Calculations on tetragonal CdAg2SiSe4 (I-42m) with rSCAN yield a calculated band gap of 0.73 eV.
With DFT (LDA), we obtain for rhombohedral K3SbTe3 (R3m) a hole mass (harmonic mean over directions) of 0.644 m_e.
Calculations on tetragonal CuW4 (I4/m) with EAM (force field) yield a bulk modulus of 229 GPa.
In experiments on GeSSe (β), the density is 3.6 g/cm³ (phase obtained by shock compression). With r2SCAN+rVV10, we obtain for monoclinic GeSSe (P21/m) a density of 4.735 g/cm³, a mean distance to the nearest neighbour of 2.444 Å, a lattice constant a of 6.055 Å, a lattice constant b of 3.511 Å, a lattice constant c of 6.060 Å and a β of the conventional cell of 90.68 °.